First-principles data

Within PET-OMat-S (machine-learned potential), Nb3Pt2Ti3 (#155) is found to have a volume per atom of 16.8 Å^3/atom.